We ran r²SCAN+rVV10 on (1-ethyl-1,4-cyclohexadiene)(ethylbenzene)ruthenium adsorbed on a full inhibitor layer of butanal (bound by butanal → C4H7O* + ½ H2; 5.6 per nm²) on clean (100) surface of TiN (1.78 nm² cell) (remark: its electronic state is in doubt) and found that its d_min(H_molecule–H_inhibitor) is 2.24 Å, its precursor Ru height relative to the top of the undisturbed layer (highest heavy atom) is 2.5 Å and its net Bader charge on the adsorbed molecule is 0.00 e.

We ran PBEsol ΔSCF on r²SCAN+rVV10 geometries on a surface Hf atom (bonded to 6 O, and to N of the adsorbate; 1.2 Å below the adsorbate-free surface's top heavy atom) beside reacted SiH2(NHtBu)2 (split into C4H12NSi (on Hf and O) and C4H10N (on Hf)) on clean monoclinic HfO2(-111) slab (coverage 0.76 per nm²) (remark: its lab check passed, but had no case like this; other products may be lower; less sure for a transition metal in a compound) and found that its hafnium 4f7/2 core-electron binding energy shift (ΔCEBE) from the same level in the substrate is -0.43 eV.

When thermal ALD of Rh on Rh(111) from RhCp(CO)2, then NH3, then H2 (doses: 10 Pa for 2 s then 100 Pa for 10 s then 100 Pa for 10 s, with 5 s purges) is calculated with a mean-field microkinetic model on optB88-vdW//rev-vdW-DF2 (worse than guessing on published processes) (remark: this model missed its lab check; the model has no sink for the precursor's carbon, so any that stays limits growth; self-limited growth), the net GPC (Rh, 400 °C) is 4.4 atoms/nm².

When one impact of a neutral 25 eV H atom on rearranged form of amorphous SiO2 with F (incident along the normal, aimed at a point 0.1 Å from the highest Si atom, on a line that passes 0.89 Å from F 0.8 Å above the top and 0.10 Å from Si 0.4 Å below the top, slab at 0 K, depths below the host's highest atom, negative above it) is calculated with r²SCAN molecular dynamics (remark: one trajectory, not a mean; a learned potential made the glass), the depth of the projectile at t = 0.1 fs is -3.55 Å, the depth of the projectile at t = 1 fs is -2.92 Å, the depth of the projectile at t = 2 fs is -2.29 Å, the depth of the projectile at t = 2.9 fs is -1.67 Å, the depth of the projectile at t = 3.8 fs is -1.04 Å and the depth of the projectile at t = 4.9 fs is -0.44 Å.

When Co on Sc's site in ScAl7N8 [Cm] (an ordered alloy, in the growth that favours it most, with chemical potentials relative to the elements of 0 eV for Co and -3.33 eV for Sc) is calculated with r²SCAN with HSE06 band edges (remark: the host itself is unstable; the chemical potentials are unsure; an unsure finite-size correction; not checked against measurements), the formation energy at the VBM for charge state +3 is -0.57 eV.

We ran PBEsol ΔSCF on r²SCAN+rVV10 geometries on a surface Cl atom (bonded to C of the adsorbate; 0.7 Å below the adsorbate-free surface's top heavy atom) beside reacted 3-hexyne (turned into C6H10Cl (with Cl from the slab, on Si)) on silicon (100) surface in the 2×1 reconstruction with one chlorine atom bonded to each dimer atom (coverage 0.85 per nm²) (remark: other products may be lower) and found that its Cl 2p3/2 binding energy (referenced to the vacuum level of the adsorbate-free surface, calibrated to one measured line) is 205.01 eV.

When [SnF2(OH)4]2− in water (octahedral, singlet) is calculated with ωB97M-V/SMD//B3LYP-D4 with no outer waters, the highest occupied orbital eigenvalue εH is -10.093 eV, the E_LUMO (possibly a diffuse state) is 0.584 eV, the continuum solvation energy is -903.3 kJ mol⁻¹ and the electric dipole moment μ (centre-of-mass origin) is 4.24 D.

We ran ωB97M-V/C-PCM//B3LYP-D4 with no outer waters on the conversion of [Ni(H2O)6]²⁺ to the neutral complex [Ni(C4H4O6)(H2O)5] in aqueous solution by uptake of C4H4O6²⁻ and loss of H2O (ligand, in any protonation state: L-tartrate) (remark: the same calculation in ωB97M-V/SMD missed its lab check) and found that its log K for binding at 25 °C is 16.9.

We ran DFT-r2SCAN on a germanium dangling bond with three silicon neighbors near the interface between SiO2 and relaxed Si0.75Ge0.25(001) (0.5 Å into the Si0.75Ge0.25 from interface 2, total charge +1, reaction: Ge-H + H on an anion → bare Ge + H2) (remark: one path at one site in one model; only H's modes are counted; the same calculation in HSE06 missed its lab check) and found that its ZPE correction to Ea,fwd with ordinary hydrogen (protium) is -0.109 eV, its ZPE correction to the forward barrier (D) is -0.077 eV, its zero-point contribution to the barrier of the back reaction with hydrogen is 0.060 eV, its zero-point contribution to the barrier of the back reaction with deuterium is 0.043 eV, its zero-point energy of the products minus that of the reactants, with hydrogen is -0.169 eV and its zero-point energy correction to the reaction energy, with deuterium is -0.120 eV.

When one V atom on free-standing graphene with a six-atom hole (one ring) whose 6 rim atoms each carry one H (at the transition state for passing through) is calculated with r²SCAN+rVV10, the vertical distance from the sheet midplane is 0.68 Å, the net Bader charge of V is 1.27 e, the Hirshfeld-partitioned spin magnetization on V is 2.47 μ_B, the total magnetic moment is 3 μ_B, the closest V–H distance is 1.69 Å and the closest V–C distance is 2.00 Å.

When H(i) in h-BN [P63/mmc, No. 194] (with the pure elements as reservoirs) is calculated with rev-vdW-DF2 with HSE06 band edges (remark: not checked against measurements), the energy of defect formation with the Fermi level at the gap centre is 1.94 eV and the favored charge state for the Fermi level at the gap center is 1 e.

We ran HSE06 on r²SCAN geometries (VASP) on As on Si's site at the single Shockley stacking fault (3,1) on (0001) in SiC [P63mc] (4H polytype, Zhdanov numbers counted towards the Si face, charge +1, relative to its hexagonal site in the bulk on the polar fault's lower-energy side) (remark: not checked against measurements; uncertain by about 0.005 eV from the potential step across the fault) and found that its E_site (cubic stacking, 0.9 Å from the fault midplane toward the anion face) is 0.025 eV, its segregation energy in a hexagonally stacked layer 1.6 Å from the fault centre towards the cation face is 0.076 eV and its E_site (cubic stacking, 3.5 Å from the fault midplane toward the anion face) is -0.003 eV.

We ran ωB97M-V//r²SCAN+rVV10 on tetrakis(dimethylamido)hafnium adsorbed on a full inhibitor layer of acetic acid (bound by AcOH + NH2* → C2H3O2* + NH3; 4.3 per nm²) on amorphous Si3N4 with 4.3 NH2 and 4.3 NH per nm² (1.16 nm² cell) (remark: not checked against measurements; one patch of a glass that a learned potential made; the slab has a lower form) and found that its ΔE_ads for the molecularly adsorbed state (negative = stable) is -0.98 eV.

We ran PBEsol ΔSCF on r²SCAN+rVV10 geometries on a surface Zn atom (bonded to 4 O; 2.6 Å below the adsorbate-free surface's top heavy atom) beside the adsorbed product of the step O-H* + O-Mg(C5H5)* → (O)2Mg* + CpH (earlier: MgCp2 binds at O-H and loses Cp as CpH) on amorphous InGaZnO4 with 6.9 OH per nm² (coverage 0.86 per nm²) (remark: its lab check passed, but had no case like this; one small patch, and a learned potential made the glass; the surface is metastable, as it has a lower form; the product may have lower forms) and found that its zinc 2p3/2 core-electron binding energy shift (ΔCEBE) from the same level in the substrate is 0.49 eV.

When a neutral S atom on Si's site in Si(001)-(2×1)-H surface (2.36 nm² cell) is calculated with rev-vdW-DF2//r²SCAN+rVV10 (remark: r2SCAN+rVV10 missed its lab check; the dopant has lost some of that site's bonds), the layer-9-to-layer-2 segregation energy, negative values favour segregation is -0.18 eV.

When interstitial N in wurtzite CdS [P63mc] (in the growth that favours it most, with chemical potentials relative to the elements of -1.03 eV for N) is calculated with r²SCAN+rVV10 with HSE06 band edges (remark: a lower state may be missing; not checked against measurements), the formation energy at the VBM for charge state +2 is 3.25 eV, the formation energy at the VBM for charge state +1 is 3.13 eV, the formation energy at the VBM for charge state 0 is 4.49 eV, the formation energy at the VBM for charge state -1 is 6.52 eV and the energy of defect formation with the Fermi level at the gap centre is 4.24 eV.